Q: What does r2SCAN meta-GGA give for Au3SnSb2 (I4/mmm)?
A: The electrons per atom (filled shells, Au 5d) is 9.6, the band centre from the Fermi level (filled shells, Au 5d) is -4.80 eV, the electrons per atom (filled shells, Sn 5s) is 1.8, the band centre from the Fermi level (filled shells, Sn 5s) is -6.91 eV, the electrons per atom (filled shells, Sn 5p) is 2.4 and the band centre from the Fermi level (filled shells, Sn 5p) is -3.57 eV.